{"compound": "amorphous InGaZnO4 (cooled at 270 K/ps)", "system": "O atom (bonded to 1 In, 1 Ga and 1 Zn; 3.53 Å from the defect) at interstitial H (charge -1; as H on metal; nearest metals In at 1.9 Å, In at 1.9 Å, Zn at 2.9 Å, Ga at 3.1 Å and Zn at 3.7 Å)", "method": "r2SCAN meta-GGA", "remark": "such values missed their lab check; a learned potential made the glass; usually not the lowest form at this charge", "quadrupole coupling C_Q of ¹⁷O [MHz]": 5.40, "field-gradient asymmetry η": 0.26}